First-principles data

WSe2, nanosheet by SCAN -> ionization potential 5.30 eV
ScInN2 (space group R-3m), uniaxial strain ∥ [0001]: -1.5% by r²SCAN (remark: doubtful) -> hole effective mass (harmonic mean over directions) 0.637 mₑ